Simulation summary

Calculations on Pt2TeS6 [P-31m] with r2SCAN+rVV10 yield an exfoliation energy (E_exf) of 18.3 meV/Å^2, an exfoliation energy E_exf of 68 meV per atom and an E_exf (lower-energy stacking) of 20.2 meV/Å^2.
Calculations on Ag2ThBr8 [C2/m] with r2SCAN+rVV10 yield an exfoliation energy (E_exf) of 9.8 meV/Å^2, an exfoliation energy E_exf of 62 meV per atom, a monolayer ionization energy of 6.93 eV and an electron affinity of the monolayer of 5.06 eV.
With r2SCAN+rVV10, we obtain for TaMoTe4 [Pm] an exfoliation energy (E_exf) of 25.1 meV/Å^2, an exfoliation energy E_exf of 95 meV per atom, a density of states D(EF) of the free-standing layer of 0.64 per eV per atom, a Φ_monolayer of 5.13 eV and a layer thickness d (between outermost atomic centres) of 3.70 Å.
With r2SCAN+rVV10, we obtain for KTaOBr4 [C2] an exfoliation energy (E_exf) of 13.9 meV/Å^2, an exfoliation energy E_exf of 58 meV per atom, a monolayer ionization energy of 7.38 eV and an electron affinity of the monolayer of 4.88 eV.
Calculations on Sn(IO3)4 [P-1] with r2SCAN+rVV10 yield an exfoliation energy (E_exf) of 43.5 meV/Å^2, an exfoliation energy E_exf of 80 meV per atom and an exfoliation energy without layer relaxation of 53.9 meV/Å^2.
With r2SCAN+rVV10, we obtain for PtTe2 [P6_3mc] an exfoliation energy (E_exf) of 24.4 meV/Å^2, an exfoliation energy E_exf of 113 meV per atom and a monolayer ionization energy of 4.91 eV.
With r2SCAN+rVV10, we obtain for HfS2 [P-3m1] an exfoliation energy (E_exf) of 17.8 meV/Å^2, an exfoliation energy E_exf of 68 meV per atom and a monolayer ionization energy of 6.70 eV.
Calculations on TaOF3 [Cmcm] with r2SCAN+rVV10 yield an exfoliation energy (E_exf) of 28.0 meV/Å^2, an exfoliation energy E_exf of 87 meV per atom, a monolayer ionization energy of 10.19 eV and an electron affinity of the monolayer of 6.29 eV.